Simulation summary

Crystal; Symmetry; Method; Volume [Å³/atom]
UAs2S6; P42/m; r2SCAN+rVV10; 27
RbLaTiSe4; P21/m; r2SCAN+rVV10; 31
Sc2Co17; R-3m; r²SCAN; 12
Pd2Au3; P4/mmm; r²SCAN; 17